DFT results

Compound, Symmetry, Case, Functional, Remark, Result
GeTe (11-20), R3m, "polar rhombohedral structure, 16.8 Å slab, with a stepped cut in a cell of 6.08 × 8.81 Å at 94°, for the outermost Te atom", r2SCAN, -, Bader charge -0.43 e; shortest Te-Ge interatomic distance 2.72 Å
TiN (110), Fm-3m, "slab thickness 16.5 Å, stepped cleavage surface, lateral cell dimensions 4.23 × 5.98 Å, Ti at depth 1.50 Å from the uppermost atom", r2SCAN, r2SCAN probably overstates the clean faces' magnetism, Bader charge 1.72 e; shortest Ti-N interatomic distance 2.017 Å
NaCl (111), Fm-3m, "outermost Cl atom on one side of a stepped slab, thickness 16.2 Å, in-plane cell 7.92 Å × 7.92 Å, cell angle 60°", r2SCAN, may depend on the slab's thickness, Bader charge -0.88 e; shortest Cl-Na interatomic distance 2.641 Å
RuAl (111), Pm-3m, "slab thickness 15.5 Å, stepped cleavage surface, lateral cell dimensions 4.22 × 7.30 Å, Ru at depth 1.24 Å from the uppermost atom", r2SCAN, r2SCAN probably overstates the clean faces' magnetism, Bader charge -1.38 e; shortest Ru-Al interatomic distance 2.587 Å; magnetic moment on the atom 0.71 μB
NiAl (211), Pm-3m, "slab thickness 16.3 Å, stepped cleavage surface, lateral cell dimensions 4.95 × 8.09 Å, Al at depth 1.00 Å from the uppermost atom", r2SCAN, -, Bader charge 1.51 e; shortest Al-Ni interatomic distance 2.393 Å
TiC (111), Fm-3m, "17.5 Å slab, with a stepped cut in a cell of 6.12 × 6.12 Å at 60°, for the Ti atom 1.40 Å below the outermost atom", r2SCAN, r2SCAN probably overstates the clean faces' magnetism, Bader charge 1.58 e; shortest Ti-C interatomic distance 2.045 Å; magnetic moment on the atom 0.10 μB
PbTe (110), Fm-3m, "slab thickness 16.2 Å, stepped cleavage surface, lateral cell dimensions 6.54 × 9.24 Å, Pb at depth 0.28 Å from the uppermost atom", r2SCAN, -, Bader charge 0.71 e; shortest Pb-Te interatomic distance 3.032 Å
AlN (01-12), P6_3mc, "18.3 Å WZ slab, stepped termination (2D cell 6.21 Å, 7.96 Å, 67°), Al site 0.07 Å inward of one face's outermost atom", r2SCAN, may depend on the slab's thickness, Bader charge 2.34 e; shortest Al-N interatomic distance 1.768 Å
ZnS, F-43m, "(111) surface, 18.7 Å slab, with a stepped cut in a cell of 7.63 × 7.63 Å at 60°, on one of the slab's two faces, for the S atom 0.10 Å below the outermost atom", r2SCAN, may depend on the slab's thickness, Bader charge -0.85 e; shortest S-Zn interatomic distance 2.225 Å
HfSi2, Cmcm, "(010) surface, C49 structure, axes c < a < b, 21.9 Å slab, with a stepped cut in a cell of 3.64 × 7.31 Å, on one of the slab's two faces, for the Hf atom 2.25 Å below the outermost atom", r2SCAN, -, Bader charge 1.43 e; shortest Hf-Si interatomic distance 2.671 Å
CdTe (111), F-43m, "Te atom 0.06 Å beneath the outermost atom on one side of a stepped slab, thickness 18.9 Å, in-plane cell 9.27 Å × 9.27 Å, cell angle 60°", r2SCAN, may depend on the slab's thickness, Bader charge -0.64 e; shortest Te-Cd interatomic distance 2.867 Å
CoSi2, Fm-3m, "(100) surface, fluorite-type structure, 15.9 Å slab, with a stepped cut in a cell of 5.31 × 5.31 Å, for the Si atom 1.23 Å below the outermost atom", r2SCAN, r2SCAN probably overstates the clean faces' magnetism, Bader charge 0.36 e; shortest Si-Co interatomic distance 2.278 Å; magnetic moment on the atom 0.00 μB
C, Fd-3m, "(111) surface, 18.5 Å slab, cut between atomic planes 1.54 Å apart, reconstructed in a cell of 2.52 × 4.36 Å, for the C atom 2.22 Å below the outermost atom", r2SCAN, -, Bader charge 0.00 e; minimum C-C distance 1.519 Å; magnetic moment on the atom 0.02 μB
WSi2 (100), I4/mmm, "C11b crystal cleaved along a stepped path, 16.1 Å slab model with a 3.21 Å × 15.60 Å periodic cell, Si atom 1.44 Å deeper than the outermost atom", r2SCAN, -, Bader charge 0.02 e; shortest Si-W interatomic distance 2.512 Å
Si (311), Fd-3m, "Si atom 0.60 Å beneath the outermost atom on one side of a stepped slab, thickness 18.0 Å, in-plane cell 7.69 Å × 13.33 Å, cell angle 73°", r2SCAN, -, Bader charge -0.03 e; minimum Si-Si distance 2.281 Å
FeAl (100), Pm-3m, "17.0 Å slab, cut between atomic planes 1.42 Å apart, with Fe outermost on one side and Al on the other, reconstructed in a cell of 2.84 × 5.68 Å, on the side cut with Al outermost, for the outermost Al atom", r2SCAN, "a lower, probably false magnetic state was set aside", Bader charge 1.52 e; shortest Al-Fe interatomic distance 2.345 Å